Computed values

| crystal | space group | functional | remark | result |
|---|---|---|---|---|
| LaScC₂ | C2/m | r²SCAN | - | formation energy -0.42 eV per atom |
| CrSn₂O₆ | Pca2₁ | r²SCAN+U+rVV10 | the magnetic order is undecided | net magnetic moment 0.22 μB per atom |